DFT results

Fe2Si (diiron silicide) (#164)
functional: DFT (LDA)
magnetic moment: 0.71 μ_B/atom

ordered Sc0.75Al0.25N (#215)
functional: GW (G0W0@PBE)
calculated band gap: 3.61 eV